Computed values

At the TPSS level, YGaOSe2 (P4/nmm) shows a CBM effective mass of 0.83 m0.

At the hybrid DFT (HSE06) level, ordered PbS0.2Se0.4Te0.4 (R3m) shows a CBM effective mass of 0.15 m0.

According to SCAN+rVV10, GaPS2TeSe (P1) has a CBM effective mass of 0.72 m0.

According to r2SCAN+D3(BJ), YScLu4Ta2O14 (C2/m) has a CBM effective mass of 1.15 m0.

According to WC, half-Heusler TiCoSb (+1.5% biaxial strain in the (001) plane) (remark: doubtful) has a CBM effective mass of 2.22 m0.

According to r2SCAN+SOC, ZnGaAlSeTe3 (P1) has a CBM effective mass of 0.42 m0.

At the GAM level, LuTaO4 (I41/a) (remark: doubtful) shows a CBM effective mass of 2.43 m0.

At the HISS level, BiSbNb2O8 (Cm) shows a CBM effective mass of 1.05 m0.

At the r2SCAN+D3(BJ) level, Hf2ZrSSe5 (Cm) (remark: doubtful) shows a CBM effective mass of 0.53 m0.

According to DFT (r2SCAN), Sc2In3AlN6 (C2/m) has a CBM effective mass of 0.23 m0.

According to LAK, SrH2PbO2Cl2 (Cm) (remark: doubtful) has a CBM effective mass of 0.91 m0.

At the DFT (r2SCAN) level, Ga6P3As2Sb (Pmm2) shows a CBM effective mass of 0.10 m0.